* GeSbTe [Pnna, #52], temperature: 600, bands: hse06, carriers: electrons, doping: 19: r2SCAN's bands fitted to HSE06's (with spin-orbit coupling) band-gap energy of the bands employed, from HSE06 with spin-orbit coupling (SOC) 0.61 eV